Simulation summary

Task: estimate the LAK on r2SCAN geometries result for an In atom (bonded to 4 O; to 5 O without the defect; 2.22 Å from the defect) at an O vacancy holding one H (charge +1; as H on metal; the missing O was bonded to 1 In, 1 Ga and 2 Zn; nearest metals Ga at 1.9 Å, In at 2.2 Å, Zn at 2.3 Å, Zn at 2.5 Å and Zn at 3.6 Å) in a-InGaZnO₄ (cooling rate 270 K/ps) (remark: such values missed their lab check, which had only other elements; a learned potential made the glass; includes a lasting rearrangement of the glass).
Answer: ¹¹⁵In nuclear quadrupole coupling constant (C_Q) -310 MHz